First-principles data

Calculations on Ba on Hf's site next to Ti on Hf's site in monoclinic HfO2 [P21/c] (in its lowest form at each charge) with r2SCAN (remark: the supercell may bias an open shell's anisotropy; not checked against measurements) yield a rate of change of the formation energy with equibiaxial tensile strain in (001), charge -3, Fermi level at the top of the valence band of -381 meV/% and a dE^f/dε under [100] uniaxial tension, charge state -3, E_F = E_V of -244 meV/%.
Calculations on B_Si-Zr_Si in quartz (silica) [P3₂21] (lowest-energy structure taken separately for each charge) with HSE06 (remark: the supercell may bias an open shell's anisotropy; not checked against measurements) yield a slope of the defect formation energy versus biaxial strain in the (001) plane (tensile positive) for charge state 0 of -18 meV/%, a minimum ∂E_form/∂ε over orientations, uniaxial tension along [100] with lateral relaxation, charge state 0 of -43 meV/% and a strain derivative of the defect formation energy for uniaxial stress along [100] (tensile strain positive), charge state 0, maximum over defect orientations of 48 meV/%.